First-principles data

InAl2Sb3 [I-4m2]; MACE-MPA-0 (machine-learned potential) (remark: without LO-TO splitting); highest optical phonon frequency at Γ 289 cm^-1
Al1 Ir2 Y1 Zr1 [#119], +1.2% [001] uniaxial strain; r2SCAN (remark: without LO-TO splitting); highest optical phonon frequency at Γ 339 cm^-1
Ag1 Co3 Nb1 Ni1 [#160], +1.5% (0001) biaxial strain; r2SCAN (remark: without LO-TO splitting); highest optical phonon frequency at Γ 357 cm^-1
ordered CdS0.8Se0.2 [#160]; PBEsol (remark: without LO-TO splitting); highest optical phonon frequency at Γ 293 cm^-1
SrGa2Ge2 [P-3m1]; PET-OMat-S (machine-learned potential) (remark: without LO-TO splitting); highest optical phonon frequency at Γ 187 cm^-1
As1 In2 N1 [#123], at 8 GPa; AM05 (remark: without LO-TO splitting); highest optical phonon frequency at Γ 293 cm^-1
AgCu [P63/mmc]; HSE06 (remark: without LO-TO splitting); highest optical phonon frequency at Γ 238 cm^-1
Al1 Cu1 F4 [#82]; PBEsol (remark: without LO-TO splitting); highest optical phonon frequency at Γ 754 cm^-1
Ge1 O4 Sr2 [#40]; PBEsol (remark: without LO-TO splitting); highest optical phonon frequency at Γ 723 cm^-1
Pb1 Se2 Te2 Zn3 [#6]; PET-OMat-S (machine-learned potential) (remark: without LO-TO splitting); highest optical phonon frequency at Γ 207 cm^-1
C2 Ti1 V3 [#156]; HISS (remark: without LO-TO splitting); highest optical phonon frequency at Γ 706 cm^-1
H1 Li1 Se1 [#9], +1.6% [001] uniaxial strain; PBEsol (remark: without LO-TO splitting); highest optical phonon frequency at Γ 2222 cm^-1
Cl2 Se1 Zn2 [#164]; r²SCAN+D3(BJ) (remark: without LO-TO splitting); highest optical phonon frequency at Γ 266 cm^-1
In2 O2 Sr2 Te3 [#12], same cell size and shape as Sr2Bi2O2Te3; r2SCAN (remark: without LO-TO splitting); highest optical phonon frequency at Γ 490 cm^-1
La1 Pd1 Si1 Zn2 [#107]; PBEsol (remark: without LO-TO splitting); highest optical phonon frequency at Γ 329 cm^-1
ordered Hg0.25Cd0.75Se0.5Te0.5 [#35]; r2SCAN (remark: without LO-TO splitting); highest optical phonon frequency at Γ 171 cm^-1
F6 Ti1 Zn1 [#225], -3% (001) biaxial strain; PBEsol (remark: without LO-TO splitting); highest optical phonon frequency at Γ 727 cm^-1
Pd1 Sn1 Zr1 [#216], (111) biaxial strain, ε_∥ = +2%, ε_⊥ = 0; PBEsol (remark: without LO-TO splitting); highest optical phonon frequency at Γ 190 cm^-1
TiAg3S4 [P-43m]; MACE-MPA-0 (machine-learned potential) (remark: without LO-TO splitting); highest optical phonon frequency at Γ 332 cm^-1
C3 Mg2 [#12], +3% (100) biaxial strain; HISS (remark: without LO-TO splitting); highest optical phonon frequency at Γ 1763 cm^-1
B2 O4 S1 Se1 Y2 [#8]; PBEsol (remark: without LO-TO splitting); highest optical phonon frequency at Γ 1481 cm^-1
H4 Lu2 S2 Sr1 [#139], +1% [100] uniaxial strain; PBEsol (remark: without LO-TO splitting); highest optical phonon frequency at Γ 1095 cm^-1
Cd2 Hg1 S1 Te2 [#8]; PET-OMAD-S (machine-learned potential) (remark: without LO-TO splitting); highest optical phonon frequency at Γ 256 cm^-1
Ag1 Cu1 S6 Sc2 Sn2 [#8]; PBEsol (remark: without LO-TO splitting); highest optical phonon frequency at Γ 360 cm^-1